DFT results

tetragonal Sr5Ge3F [I4/mcm, no. 140] / r²SCAN / ⟨V_Bader⟩(Sr) 21.6 Å³ / ⟨V_Bader⟩(Ge) 45.3 Å³ / ⟨V_Bader⟩(F) 15.8 Å³
trigonal Sc3IrCu2 [P-3m1, no. 164] / r²SCAN / ⟨V_Bader⟩(Sc) 10.8 Å³ / ⟨V_Bader⟩(Ir) 28.5 Å³ / ⟨V_Bader⟩(Cu) 20.0 Å³